{"formula": "In₃AsS₆", "sg": "R3̄", "xc": "r2SCAN+rVV10", "mass per unit volume [g/cm^3]": 4.64, "decomposition energy ΔEd (compound minus competing phases) [meV atom⁻¹]": 26, "cohesion energy [eV atom⁻¹]": 3.54}
{"formula": "Zr₃Se₅", "sg": "P1̄", "case": "spin-paired calculation", "xc": "r2SCAN+rVV10", "mass per unit volume [g/cm^3]": 5.76, "cohesion energy [eV atom⁻¹]": 5.53, "DOS at the Fermi level [per eV per atom]": 0.346}
{"formula": "Ag₃Sn₆As", "sg": "P4/nmm", "case": "spin-paired calculation", "xc": "r2SCAN meta-GGA", "mass per unit volume [g/cm^3]": 7.26, "cohesion energy [eV atom⁻¹]": 3.02, "DOS at the Fermi level [per eV per atom]": 0.393}
{"formula": "MnCuZnP₂", "sg": "Pnma", "xc": "r2SCAN+rVV10", "mass per unit volume [g/cm^3]": 5.28, "decomposition energy ΔEd (compound minus competing phases) [meV atom⁻¹]": 99, "cohesion energy [eV atom⁻¹]": 3.53, "DOS at the Fermi level [per eV per atom]": 0.31}
{"formula": "SrScCoRuAg", "sg": "Pmc2₁", "xc": "r2SCAN meta-GGA", "mass per unit volume [g/cm^3]": 6.39, "decomposition energy ΔEd (compound minus competing phases) [meV atom⁻¹]": 358, "cohesion energy [eV atom⁻¹]": 3.92, "DOS at the Fermi level [per eV per atom]": 0.29}
{"formula": "Zr₂TiO₆", "sg": "C2/c", "xc": "r2SCAN meta-GGA", "mass per unit volume [g/cm^3]": 5.55, "decomposition energy ΔEd (compound minus competing phases) [meV atom⁻¹]": 26, "cohesion energy [eV atom⁻¹]": 7.26}
{"formula": "Cd₄BeO₅", "sg": "P2₁/c", "xc": "r2SCAN meta-GGA", "mass per unit volume [g/cm^3]": 7.53, "decomposition energy ΔEd (compound minus competing phases) [meV atom⁻¹]": 26, "cohesion energy [eV atom⁻¹]": 3.80, "DOS at the Fermi level [per eV per atom]": 0.01}
{"formula": "NiGe₃₅Si₄", "sg": "I4̄", "xc": "r2SCAN meta-GGA", "mass per unit volume [g/cm^3]": 5.06, "decomposition energy ΔEd (compound minus competing phases) [meV atom⁻¹]": 64, "cohesion energy [eV atom⁻¹]": 3.94, "DOS at the Fermi level [per eV per atom]": 0.20}